Simulation summary

| Compound | Space group | Case | Theory | Result |
|---|---|---|---|---|
| Hf2ZrS6 | - | two-dimensional structure | DFT-PBE | EA 5.18 eV |
| double perovskite cesium silver indium bromide | Fm-3m, #225 | at 1.5 GPa | PET-MAD-S 1.6 (machine-learned potential) | mean atomic volume 32.1 Å³/atom |